Calculated properties

* an O vacancy in amorphous InGaZnO4, 168-atom sample no. 2, Fermi level at the conduction band minimum, against ½O2: HSE06 (remark: a learned potential made the glass; not checked against measurements) formation energy at the most stable site (charge +2) 2.26 eV, formation energy at the most stable site (charge 0) 2.74 eV